| compound | space group | system | method | remark | result | lab value |
|---|---|---|---|---|---|---|
| Pt6PbAl | P4/mmm | - | r²SCAN | - | theoretical density 18.22 g cm⁻³; average distance from each atom to its closest neighbor 2.746 Å; cell parameter a 3.992 Å; lattice parameter c 8.033 Å; mean distance between the lead site and the 12 closest atoms 2.906 Å | - |
| TiNb2Ru4Al | R-3m | - | PET-OMat-S (machine-learned potential) | - | atomic volume 15.2 Å³/atom | - |
| CaZr2Mo | P4/mmm | - | GGA-PBEsol | - | E_form 0.14 eV/atom | - |
| CaTiCl6 | R-3 | - | SCAN+rVV10 | - | atomic volume 24.4 Å³/atom | - |
| Sr3Ga2As4 | C2/c | under biaxial strain of +0.8% in the (100) plane | HSE | - | cell parameter a 13.50 Å; unit cell dimension b 10.61 Å; lattice parameter c 6.883 Å; theoretical density 4.732 g cm⁻³; average distance from each atom to its closest neighbor 2.693 Å; min. Ga–1NN distance 2.478 Å | unstrained Sr3Ga2As4 (C2/c): density = 4.847 g/cm³ (single crystal, 200 K, calculated from X-ray cell) |
| Ca2Au4GaGe3 | P-4m2 | - | GGA-PBEsol | - | atomic volume 20.0 Å³/atom | - |
| Pt2CoAl3 | P4/mmm | - | HSE | doubtful: it includes the strain energy of another functional's geometry | E_form -0.88 eV/atom | - |
| VTiPtSe6 | P3m1 | with the lattice vectors of VSnPtSe6 | rev-vdW-DF2 | - | net magnetization 0.13 Bohr magnetons per atom | - |
| ZnPbSn2O6 | R3 | - | PBEsol+D3(BJ) | doubtful: it includes the strain energy of another functional's geometry | E_form -1.53 eV/atom | - |
| K2Zn2STeSe | Cm | - | GGA-PBEsol | - | E_form -0.85 eV/atom | - |
| ZrB12 | Fm-3m | - | PBEsol+SOC | - | electronic density of states near the Fermi level (within about 0.4 eV) 0.100 states/eV per atom | - |
| Ti2Mo2Ru | I4/mmm | - | GGA-PBEsol | - | E_form -0.43 eV/atom | - |
| Ruddlesden-Popper Ba2ZrO4 | I4/mmm | - | GGA-PBEsol | - | bulk modulus K 119 GPa | - |
| VHg | P2_1/m | - | mBEEF | doubtful: it includes the strain energy of another functional's geometry | E_form 0.28 eV/atom | - |
| MgScIn6 | P4/mmm | - | GGA-PBEsol | - | E_form -0.19 eV/atom | - |
| Pd2Ni2SnGe | C2/m | - | SevenNet-0 (machine-learned potential) | - | E_form -0.43 eV/atom | - |